Simulation summary

1. Ca2TeF2 (space group P-3m1), -1.5% biaxial strain in the (11-20) plane, other dimensions held: r2SCAN+SOC total energy per atom referenced to zero strain 4.167 meV atom⁻¹, average in-plane normal stress (+ tensile, − compressive) -2.210 GPa
2. Te₄TiZr (space group P2/m), ε_biax = +2.4% in the (100) plane: r2SCAN+D3(BJ) total energy per atom referenced to zero strain 9.557 meV atom⁻¹, average in-plane normal stress (+ tensile, − compressive) 2.147 GPa
3. hexagonal Laves phase Os₂Y, ε_biax = +1.2% in the (0001) plane: PBEsol (remark: doubtful) total energy per atom referenced to zero strain 4.193 meV atom⁻¹
4. FeB-type SiTi (space group Pnma), +4.5% shear deformation between [010] and [001]: PET-OMAD-S (machine-learned potential) total energy per atom referenced to zero strain 7.970 meV atom⁻¹, shear stress 3.926 GPa
5. O₄TiZr (space group P2/c), ε_biax = -3% in the (010) plane: SevenNet-l3i5 (machine-learned potential) total energy per atom referenced to zero strain 24.33 meV atom⁻¹, average in-plane normal stress (+ tensile, − compressive) -11.83 GPa
6. Cd₂HgMgS₄ (space group I-42m), uniaxial strain ∥ [100]: +1.6%, transverse dimensions constant: MACE-MPA-0 (machine-learned potential) total energy per atom referenced to zero strain 1.217 meV atom⁻¹, longitudinal stress in uniaxial tension (+) or compression (−) 0.948 GPa
7. In6GaBi (space group P4/mmm), +3% biaxial strain in the (100) plane: MACE-MPA-0 (machine-learned potential) total energy per atom referenced to zero strain 0.555 meV atom⁻¹, average in-plane normal stress (+ tensile, − compressive) 0.170 GPa
8. CHfN₃Ti₃ (space group P4/mmm), uniaxial strain ∥ [110]: +4.5%, transverse dimensions constant: GFN1-xTB (tight binding) total energy per atom referenced to zero strain 23.80 meV atom⁻¹, longitudinal stress in uniaxial tension (+) or compression (−) 15.16 GPa
9. CdO₃Ti (space group Pna2₁), ε_biax = -1.5% in the (010) plane: PBEsol total energy per atom referenced to zero strain 4.605 meV atom⁻¹, average in-plane normal stress (+ tensile, − compressive) -4.511 GPa
10. C₃GaNb₄ (space group P6₃/mmc), ε_biax = -0.8% in the (0001) plane: PET-MAD-S 1.6 (machine-learned potential) total energy per atom referenced to zero strain 1.735 meV atom⁻¹, average in-plane normal stress (+ tensile, − compressive) -2.706 GPa
11. O₆ThTiZr (space group Cm), uniaxial strain ∥ [100]: +1.6%, transverse dimensions constant: r2SCAN total energy per atom referenced to zero strain 2.647 meV atom⁻¹, longitudinal stress in uniaxial tension (+) or compression (−) 3.828 GPa
12. RbS₂Y (space group R-3m), +3.6% shear deformation between [11-20] and [0001]: LDA total energy per atom referenced to zero strain 3.403 meV atom⁻¹, shear stress 1.188 GPa
13. Br₂La₂Sn (space group R-3m), ε_biax = +1% in the (0001) plane: r2SCAN+D3(BJ) total energy per atom referenced to zero strain 1.473 meV atom⁻¹, average in-plane normal stress (+ tensile, − compressive) 0.655 GPa
14. HfO₈Zr₃ (space group I-42m), biaxially strained by +1.5% in the (100) plane, cell otherwise fixed: PET-OMat-S (machine-learned potential) total energy per atom referenced to zero strain 6.194 meV atom⁻¹, average in-plane normal stress (+ tensile, − compressive) 5.494 GPa
15. As₃Rh₄SbZr₄ (space group P-43m), -2.25% [001] uniaxial strain: PET-OMAD-S (machine-learned potential) total energy per atom referenced to zero strain 3.960 meV atom⁻¹, longitudinal stress in uniaxial tension (+) or compression (−) -3.122 GPa
16. AlAsIn₂N₂ (space group P3m1), biaxially strained by +2% in the (0001) plane, cell otherwise fixed: GAM (remark: doubtful) total energy per atom referenced to zero strain 7.493 meV atom⁻¹
17. FeP₄Ru (space group P2/m), biaxially strained by +2% in the (001) plane, cell otherwise fixed: r2SCAN total energy per atom referenced to zero strain 15.71 meV atom⁻¹, average in-plane normal stress (+ tensile, − compressive) 9.031 GPa
18. Au3Cu (space group Pmmn), +1.6% biaxial strain in the (001) plane, other dimensions held: SevenNet-l3i5 (machine-learned potential) total energy per atom referenced to zero strain 7.108 meV atom⁻¹, average in-plane normal stress (+ tensile, − compressive) 4.068 GPa
19. Al₂In₃P₅ (space group C2/m), ε_biax = +2.4% in the (001) plane: PET-OMat-S (machine-learned potential) total energy per atom referenced to zero strain 9.852 meV atom⁻¹, average in-plane normal stress (+ tensile, − compressive) 3.299 GPa
20. FeGa₅Ta (space group P4/mmm), ε_biax = -2.25% in the (001) plane: r2SCAN total energy per atom referenced to zero strain 9.738 meV atom⁻¹, average in-plane normal stress (+ tensile, − compressive) -4.853 GPa
21. AuRbTe₂Zn (space group Cmme), biaxially strained by +2.4% in the (010) plane, cell otherwise fixed: PBEsol total energy per atom referenced to zero strain 4.598 meV atom⁻¹, average in-plane normal stress (+ tensile, − compressive) 0.959 GPa
22. AgBaBi (space group P6₃/mmc), ε_biax = -1.5% in the (11-20) plane: PBEsol total energy per atom referenced to zero strain 3.489 meV atom⁻¹, average in-plane normal stress (+ tensile, − compressive) -1.146 GPa
23. pyrite-type N₂Si, ε_biax = -1.2% in the (001) plane: r2SCAN total energy per atom referenced to zero strain 6.151 meV atom⁻¹, average in-plane normal stress (+ tensile, − compressive) -11.11 GPa
24. AlSc₆Sn (space group P4/mmm), +3% shear deformation between [001] and [100]: MACE-MPA-0 (machine-learned potential) total energy per atom referenced to zero strain 3.240 meV atom⁻¹, shear stress 1.530 GPa